Calculated properties

one-shot HSE06 on r2SCAN+rVV10 orbitals and geometries gives a Pbcn Hf₀.₅Zr₀.₅O₂ (111) slab in vacuum (5 cation layers) (hkl for a 4.9 × 5.7 × 5.2 Å cell, Hf/Zr planes alternating, 2 × (O → NH) per face per 48 Å²) (remark: not checked against measurements; it may have no barrier to the lower form; sensitive to the arrangement of H; only metastable; the k-mesh can miss a band edge) a bulk-referenced EA on the higher-vacuum-level side of the slab of 1.49 eV and an electron affinity from the bulk CBM at the surface with the lower vacuum level of 1.36 eV.
r2SCAN+rVV10 predicts that a substrate-free ZrO₂ film 6 cation layers thick, cut parallel to the (010) plane of the antipolar Pbca crystal (indexing cell 10.1 Å × 5.3 Å × 5.1 Å, HF uptake of 2 per 51 Å² per side) (remark: not checked against measurements; sensitive to the arrangement of H; the k-mesh can miss a band edge) has an electron affinity from the bulk CBM, averaged over both surfaces of 3.46 eV.
one-shot HSE06 on r2SCAN+rVV10 orbitals and geometries predicts that a free-standing (101) film of 6 cation layers cut from rutile (P42/mnm) TiO2 (2×1 cell, with 1 × (3 O replaced by 2 N) on each face per 50 Å² cell) (remark: not checked against measurements; one-shot gaps come out too wide in this compound; the k-mesh can miss a band edge) has an E_vac − E_CBM averaged over both faces of 4.13 eV and a calculated E_gap (counting any surface states) of 3.72 eV.
one-shot HSE06 on r2SCAN+rVV10 orbitals and geometries predicts that a free-standing (101) film of 6 cation layers cut from anatase (I41/amd) TiO2 (2×1 cell, bare, doped with 2 La for Ti and 1 O vacancy per 39 Å² cell, dopants in the second cation layer) (remark: not checked against measurements; one-shot gaps come out too wide in this compound; the k-mesh can miss a band edge) has a dopant-side electron affinity of 3.79 eV, a χ (surface far from the dopants) of 4.11 eV and a calculated E_gap (counting any surface states) of 4.28 eV.
one-shot HSE06 on r2SCAN+rVV10 orbitals and geometries predicts that a β-Ga₂O₃ film (C2/m phase, (-201) orientation, free-standing, 6 cation layers) (each face with 1 O swapped for 2 Cl apiece per 45 Å² cell, 2 × 1 lateral supercell, indexing cell 12.2 × 3.0 × 5.8 Å) (remark: not checked against measurements; the k-mesh can miss a band edge) has an electron affinity from the bulk CBM, averaged over both surfaces of 5.67 eV.
one-shot HSE06 on r2SCAN+rVV10 orbitals and geometries gives the free-standing (110) film of zinc blende GaN (F-43m) that is 10 cation layers thick (2×2 slab with H₂O adsorbed on both sides, 3 per 57 Å² on each, indexed to a 4.5 × 4.5 × 4.5 Å cell) (remark: not checked against measurements; sensitive to the arrangement of H; the k-mesh can miss a band edge) an electron affinity from the bulk CBM, averaged over both surfaces of 3.48 eV.
r2SCAN+rVV10 predicts that a free-standing (001) slab of polar orthorhombic (Pca21) HfO₂ with 6 cation layers (bulk polarization along c, 1×2 supercell, F⁻ bound to the positive termination and F in place of O on the negative one, 1 of each per 52 Å² cell) (remark: not checked against measurements; the k-mesh can miss a band edge) has an EA (bulk band edge, negative polar face) of 2.96 eV.
one-shot HSE06 on r2SCAN+rVV10 orbitals and geometries gives a free-standing (101) film of 6 cation layers cut from tetragonal (P42/nmc) Hf0.5Zr0.5O2 (indexed on a 3.6 × 3.6 × 5.2 Å cell, Hf and Zr in alternate planes, bare, doped with 1 Si for Hf per 45 Å² cell, dopants in the outermost cation layer) (remark: not checked against measurements; the doped film is only metastable; the k-mesh can miss a band edge) a dopant-side electron affinity of 2.64 eV.